Computed values

## bare Ru(0001), reaction [C4H9S]* + MoCl5 → Cl* + [C4H9S]MoCl4 at a full inhibitor layer of butanethiol (bound by BuSH → C4H9S* + ½ H2; 5.7 per nm²), 1.57 nm² cell
r2SCAN+rVV10 results
Bader charge of the reacting Ru atom at the transition state: 0.12 e
Bader charge of the reacting S atom at the transition state: -0.35 e
Bader charge of the reacting Mo atom at the transition state: 1.61 e
Bader charge of the reacting Cl atom at the transition state: -0.56 e